Computed values

With r²SCAN+rVV10//rev-vdW-DF2, we obtain for CH2CHO* → CH2CO* + H* on Cu(111) (remark: not checked against measurements) a ΔE of reaction with adsorbates at infinite separation of 0.86 eV. Calculations on the reaction cyclo[C(CH2CH3)CH2CH2CH2CH2]* → cyclo[C(CH2CH3)CH2CH2CH2CH]* + H* on Ni/Si-terminated NiSi(111) with optB88-vdW//rev-vdW-DF2 (remark: not checked against measurements) yield a ΔE of reaction with adsorbates at infinite separation of -0.37 eV.